{"compound": "L12 Pt₃In", "method": "WC", "density of states within about 0.4 eV of the Fermi level [states/eV per atom]": 0.708}
{"compound": "GeSi₁₂C₃", "space_group": "P1", "system": "neutral missing silicon atom (site 6 of 12), 32-atom cell", "method": "DFT (LDA)", "density of states within about 0.4 eV of the Fermi level [states/eV per atom]": 0.137}
{"compound": "SrPdSb", "space_group": "P6̄m2", "method": "PET-OMat-S (machine-learned potential)", "elastic constant C44 [GPa]": 18.82, "Poisson's ratio (Hill average)": 0.363, "longitudinal speed of sound in a polycrystal [km/s]": 3.519, "transverse speed of sound in a polycrystal [km/s]": 1.632, "elastic Debye temperature [K]": 180.6}
{"compound": "Sr₃SbBr₃", "space_group": "Pm3̄m", "system": "neutral antimony on the bromine site, 28-atom cell, from the pure elements", "method": "DFT (r2SCAN)", "formation energy [eV]": 4.4}
{"compound": "ordered Sn₀.₂Ge₀.₄Si₀.₄", "space_group": "C2/m", "system": "(100) surface plane, 10.1 Å film, hydrogen-capped", "method": "hybrid DFT (HSE06)", "distance between the film's outermost nuclei other than H [Å]": 8.066, "shortest distance between two atoms other than H [Å]": 2.393}
{"compound": "Mo15Co", "space_group": "Pm-3m", "system": "neutral Mo vacancy (site 1 of 4), 32-atom cell", "method": "DFT (r2SCAN)", "density of states within about 0.4 eV of the Fermi level [states/eV per atom]": 0.721, "spin polarisation near the Fermi level [%]": 5.36, "net spin moment of the cell [μB]": 4.415, "largest spin moment on one atom [μB]": 1.824}
{"compound": "Sc5CuS8", "space_group": "F-43m", "system": "neutral Cu-on-S antisite (next to 1 Cu and 3 Sc), 28-atom cell", "method": "hybrid DFT (HSE06)", "computed widest gap near the Fermi level [eV]": 2.063, "computed gap between filled and empty levels [eV]": 0.000}
{"compound": "K2Ti2O5", "space_group": "C2/m", "method": "DFT (r2SCAN)", "formation energy [eV/atom]": -2.9}
{"compound": "Hf₂MoPd", "space_group": "Fm3̄m", "system": "neutral palladium on the molybdenum site, 32-atom cell, from the pure elements", "method": "DFT (r2SCAN)", "remark": "doubtful", "formation energy [eV]": -0.9}
{"compound": "Ta₅W", "space_group": "Cmmm", "system": "(010) surface plane, 6.9 Å film", "method": "EAM (force field)", "surface energy [J/m2]": 2.0}
{"compound": "RuCo₂Ni₂RhAl₆", "space_group": "Pmm2", "method": "DFT (r2SCAN)", "bulk modulus [GPa]": 190}
{"compound": "W₅Mo₂C₇", "space_group": "P6̄m2", "method": "DFT (LDA)", "density of states within about 0.4 eV of the Fermi level [states/eV per atom]": 0.183}